Calculated properties

Task: estimate the HSE06 on r2SCAN geometries result for an O atom (bonded to 1 In, 1 Ga and 2 Zn; to 1 In, 1 Ga and 1 Zn without the defect; 2.60 Å from the defect) at interstitial H (charge -1; as a hydroxyl; nearest metals Ga at 2.4 Å, In at 2.5 Å, In at 2.7 Å, In at 2.9 Å and In at 3.1 Å) in am-InGaZnO$_{4}$ (remark: such values missed their lab check; a learned potential made the glass; metals trap two of the electrons, and in HSE06 such forms are almost never as stable as charge +1; includes a lasting rearrangement of the glass).
Answer: C_Q (e²qQ/h) of ¹⁷O 4.07 MHz